trigonal Cd4MgTe6Zn (space group P3m1) was studied in PET-MAD-S 1.6 (machine-learned potential), where its elastic stiffness c44 equals 9.17 GPa, its Hill-averaged Poisson ratio equals 0.364, its polycrystalline longitudinal sound velocity equals 3.164 km s⁻¹, its transverse sound velocity v_t of the polycrystalline aggregate equals 1.463 km s⁻¹ and its Debye temperature from elastic wave velocities equals 151.7 K.
trigonal Cd2Se3Zn (space group P3m1) (-3% uniaxial strain parallel to [0001]) was studied in r2SCAN meta-GGA, where its average volume per atom equals 26.4 Å³ per atom.
monoclinic Al3Ca2Ge4Sn (space group Cm) was studied in DFT-LDA (remark: doubtful: it includes the strain energy of another functional's geometry), where its mixing enthalpy with respect to P-3m1 CaAl2Ge2 and P-3m1 CaSn2Ge2 equals 37.97 meV/atom.
tetragonal AlMgPd2 (space group P4/mmm) was studied in PET-OMat-S (machine-learned potential), where its average volume per atom equals 15.4 Å³ per atom.